Computed values

- ZrTi3O8 (#3), at 10 GPa: DFT (PBEsol) longest Zr bond length in the first coordination shell 2.204 Å, ΔV/V -5.532 %
- Zr2Ta5C7 (#12), +0.8% uniaxial strain along [001]: DFT (PBEsol) longest Zr bond length in the first coordination shell 2.295 Å, mean transverse strain ε_trans -0.157 %